Crystal, Space group, System, Theory, Remark, Result
reaction NH3* + I* → NH2* + HI* on the Mo(111) surface, -, -, harmonic transition-state theory on optB88-vdW//rev-vdW-DF2, "the same calculation in rev-vdW-DF2 missed its lab check on barriers; the barrier may be too low, as DFT didn't follow the whole path; the saddle is mainly another motion than the bond's breaking", "base-10 logarithm of the per-site forward rate constant in s⁻¹ at 200 °C and unit coverages -9.5; base-10 logarithm of the per-site forward rate constant in s⁻¹ at 300 °C and unit coverages -5.5; base-10 logarithm of the per-site forward rate constant in s⁻¹ at 400 °C and unit coverages -2.7; log10 kb (s⁻¹ per site, unit coverages) at 300 °C 9.3"
alpha-quartz GeO2, P3121, "interstitial bromine atom, most stable configuration on the diffusion path", DFT (r2SCAN), a rival form or path lies close; not checked against measurements, "charge-state -1 relaxation volume, Fermi level pinned to the valence band edge 44.4 Å^3; relaxation volume of the defect with charge -1, electron chemical potential at the CBM 37.7 Å^3"
gaseous Ba(OH), -, name: hydroxobarium, binary-encounter-Bethe (BEB) theory on G0W0 levels//ωB97X-D3(BJ), "not checked against measurements; too low, as an outer core shell is left out", total electron ionization cross section at 8 eV 3.68 Å²; total electron ionization cross section at 10 eV 4.86 Å²; total electron ionization cross section at 12 eV 5.91 Å²; total electron ionization cross section at 15 eV 6.97 Å²; total electron ionization cross section at 20 eV 8.01 Å²; total electron ionization cross section at 30 eV 8.68 Å²
gas-phase formation of GeCl3OCH2CH3 and HCl from GeCl4 and CH3CH2OH by protonolysis, -, -, CCSD(T)//ωB97X-D3(BJ), -, molar reaction enthalpy ΔrH at T = 298 K 7.4 kJ mol⁻¹
Se1 Zn1, F-43m, under [110] uniaxial tensile stress, DFT (r2SCAN), -, minimum Zn–Se distance at maximum stress among atoms that are neighbors in the unstrained crystal 2.41 Å; max. Zn-Se interatomic distance at max. stress (zero-strain neighbor list) 2.73 Å
alpha-Al2O3, R-3c, "lanthanum–yttrium complex (La_Al–Y_Al), charge +2, spin 1, about C1 symmetry, nucleus: O with 4 Al at 1.86 to 1.99 Å, 2.55 Å from the atom with the most spin", r2SCAN on HSE06 geometries, in a test radical the isotropic part was over 25% off the all-electron value, isotropic ¹⁷O hyperfine constant A_iso -3.46 MHz; anisotropic part b of the ¹⁷O hyperfine interaction (A∥ = a_iso + 2b) -4.03 MHz
"hydroxylated monoclinic HfO2(-111), with 2.3 terminal OH and 2.3 bridging OH per nm²", -, "O atom (bonded to C, and to Hf of the surface; one of 3 alike) of intact adsorbed dicobalt hexacarbonyl tert-butylacetylene, coverage 0.76 per nm²", r2SCAN on r2SCAN+rVV10 geometries, -, Bader effective charge of oxygen in the ground state -1.20 e; range of initial-state O 1s core-level shifts among like atoms (max − min) 0.19 eV
clean Pt(111), -, "C atom (in C2H5; bonded to 3 H and C; one of 2 alike) of reacted AlEt3 (split into C2H5Al (on Pt) and 2 × C2H5 (on Pt)), surface coverage 0.94 nm⁻²", RPBE ΔSCF on r2SCAN+rVV10 geometries, "its lab check passed, but had no case like this; other products may be lower", C 1s core-level binding energy relative to EF (calibrated against one experimental peak) 283.70 eV
clean 4H-SiC(11-20) after uptake of 7.5 HF/nm², -, surface unit cell of 1.07 nm², r2SCAN+rVV10, from a provisional projection, "⟨ICOHP⟩ of intact C–Si back bonds, before modification, surface C sites taking up 1 added H -8.61 eV; mean ICOHP of the intact C–Si back bonds after modification, for surface C bonded to 1 added H -7.47 eV"
"In-Ga-Zn oxide (amorphous, 3:2:1 metal atomic ratio)", -, "O atom (bonded to 4 In at 2.13 to 2.28 Å), pristine, quenched model 3", DFT (r2SCAN), such values missed their lab check; a learned potential made the glass, ¹⁷O quadrupole coupling constant (C_Q) 1.79 MHz; asymmetry ηQ of the quadrupole coupling tensor 0.54
the aqueous cleavage of the Mo-O bond of MoO2(OH)-OMoO2OH (a cluster model of MoO3) by HF, -, "6 further explicit waters, etchant at 1 mol/L, an alternative to the lowest path found, a path on which the metal first binds the new group", r2SCAN-D4/SMD//B3LYP-D4, "this method missed its lab check; the metal has fewer neighbors than in many solids, so may react far more easily than its film; the metal may hold too few waters; ωB97M-V's barriers on metals are below measured ones; forms with a further bridge, which can be much lower, were left out", Gibbs free energy barrier at 25 °C (largest rise from the reactants or any preceding minimum) 43.2 kJ mol⁻¹
Al3 As4 In1, P-43m, "aluminum-site vanadium, ordered alloy, under the most favorable growth conditions for the defect, Δμ_V = -1.33 eV and Δμ_Al = -1.25 eV relative to the elemental phases", r2SCAN with HSE06 band edges, not checked against measurements, defect formation energy at the valence band maximum (q = +2) 1.35 eV; defect formation energy at the valence band maximum (q = +1) 0.98 eV; defect formation energy at the valence band maximum (q = 0) 1.19 eV; defect formation energy at the valence band maximum (q = -1) 2.81 eV; defect formation energy at the valence band maximum (q = -2) 5.43 eV; ΔHf (EF = E_VBM + Eg/2) 1.19 eV
amorphous InGaO_x (In/Ga = 1/1), -, "O atom (bonded to 1 In and 2 Ga; 3.46 Å from the defect) at interstitial H (charge +1; as a hydroxyl; nearest metals Ga at 2.4 Å, Ga at 2.4 Å, In at 2.8 Å, In at 2.9 Å and Ga at 3.0 Å)", HSE06 on r2SCAN geometries, such values missed their lab check; a learned potential made the glass; includes a lasting rearrangement of the glass, ¹⁷O quadrupole coupling constant (C_Q) 6.66 MHz
zinc-blende CdS, F-43m, Bi on S's site, G0W0 from r2SCAN + r2SCAN relaxation energies, "spin-orbit coupling matters here, and is left out; a charge may not be stable; an unsure finite-size correction; not converged with the cell's size; not checked against measurements", transition level (+5/+3) above Ev 0.10 eV
"thermal ALD of NiSi2 on Si-terminated NiSi2(111) from Ni(EtCp)2, then SiH4, then H2", -, "doses: 10 Pa for 2 s then 100 Pa for 10 s then 100 Pa for 10 s, with 5 s purges", a mean-field microkinetic model on RPBE//rev-vdW-DF2 (worse than guessing on published processes), "this model missed its lab check; growth from the precursor alone may be false; the model has no sink for the precursor's carbon, so any that stays limits growth; saturation is unsure, as dense layers rebuild the surface; no growth of NiSi2; that may be false, as this functional puts deposition too far uphill", net number of Ni atoms deposited per unit area per cycle at 400 °C 0.00 atoms/nm²; net number of Si atoms deposited per unit area per cycle at 400 °C 0.00 atoms/nm²
As1 Ga1, -, "beryllium–vacancy complex (Be_Ga–V_As), total spin moment of 0 μB in the +2 charge state and 1 μB in the +1 charge state", DD-r2SCAN, one charge is never the lowest (negative U); such values missed their lab check, full width at half maximum of the emission band at 0 K for electron capture at charge +2 0.13 eV